DFT results

1. ZnInGaO4 (R3m), Sn on In's site: r2SCAN with HSE06 band edges + a hydrogenic model with r2SCAN's band mass (remark: the host's gap may be too narrow; this method missed its lab check) (1+/0) charge transition level above the VBM 3.00 eV, (1+/0) charge transition level below the CBM 0.03 eV
2. a-HfO2 slab with 6.7 surface OH per nm², reaction O-H* + HfCp2Cl2 → O-Hf(C5H5)2Cl* + HCl (HfCp2Cl2 = dichlorobis(cyclopentadienyl)hafnium) at a full inhibitor layer of butanethiol (bound by BuSH + OH* → C4H9S* + H2O; 3.3 per nm²), 1.19 nm² cell: r2SCAN+rVV10 (remark: not checked against measurements; from a constrained structure, not a true saddle; one patch of a glass that a learned potential made; the products lie above the transition state; the top may be a constrained point on the way into the layer) ΔETS (vs. separated reactants) 0.81 eV, ETS(inhibited) − ETS(uninhibited), each at its best site 1.36 eV
3. polar Pca2₁ phase of HfO2 with 12.5 cat.% Al and compensating vacancies on 3.12% of O sites, the Al filling adjacent cation planes perpendicular to b in turn, stress-free, Hf28Al4O62 cell: r2SCAN+rVV10 (remark: not checked against measurements) bulk modulus (Voigt–Reuss–Hill average) 202 GPa, modulus of rigidity (Hill average) 104 GPa
4. clean Cu(111) surface, reaction [C2F3O2]* + Ru(tmm)(CO)3 → [C2F3O2]Ru(tmm)(CO)2* + CO (Ru(tmm)(CO)3 = tricarbonyl(trimethylenemethane)ruthenium) at a full inhibitor layer of CF3COOH (bound by CF3COOH → C2O2F3* + ½ H2; 6.1 per nm²), 1.48 nm² cell, gas at 10 Pa: transition-state theory on r2SCAN+rVV10 (remark: not checked against measurements; a higher saddle may lie on the way; a spectator ligand has slipped on or left its metal; with estimated vibrations) base-10 logarithm of the per-site net rate in s⁻¹ at 150 °C, assuming no competing reactions -29.3, base-10 logarithm of the per-site net rate in s⁻¹ at 250 °C, assuming no competing reactions -23.9, base-10 logarithm of the per-site net rate in s⁻¹ at 350 °C, assuming no competing reactions -20.1
5. clean Ru(0001) surface, surface Ru atom (bonded to 9 Ru, and to I of the adsorbate; level with the adsorbate-free surface's top heavy atom; one of 3 alike) beside reacted HI (split into I (on Ru) and H (on Ru)), coverage 0.99 per nm²: r2SCAN+rVV10 (remark: other products may be lower) Ru-Ru bond length (min) 2.58 Å, Ru-Ru bond length (max) 2.73 Å, interatomic distance of the Ru-I bond (substrate to adsorbate) 2.71 Å
6. Ga2O3 with an amorphous structure, Ga atom (bonded to 5 O; 3.75 Å from the defect) at an O vacancy (charge 0; the missing O was bonded to 3 Ga; nearest metals Ga at 1.3 Å, Ga at 1.7 Å, Ga at 3.0 Å, Ga at 3.2 Å and Ga at 3.3 Å): LAK on r2SCAN geometries (remark: such values missed their lab check; a learned potential made the glass; includes a lasting rearrangement of the glass) ⁷¹Ga quadrupole coupling constant (C_Q) -17.3 MHz
7. gas-phase reaction Sb(SMe)3 → Sb(SMe)2 + SMe: r2SCAN-D4//PBE0-D3(BJ) (remark: not checked against measurements) BDE_298 228.7 kJ/mol
8. filled skutterudite LaOs4Sb12, r2SCAN structure: r2SCAN + Boltzmann transport with a constant mean free path (remark: this method missed its lab check) normal Hall coefficient at 295 K (low field, negative for n-type conduction) 20.9 ×10⁻¹⁰ m³/C